DFT results

Calculations on a neutral H interstitial in La2NiPtO6 (C2/m) (30-atom cell) with r²SCAN+rVV10 (remark: not the ground state) yield a net magnetic moment of the simulation cell (spin only) of 5 Bohr magnetons and a highest spin moment of any atom of 1.608 Bohr magnetons.
Calculations on PtRh (I41/amd, No. 141) with DFT (PBEsol) yield an average volume per atom of 14.3 Å3/atom.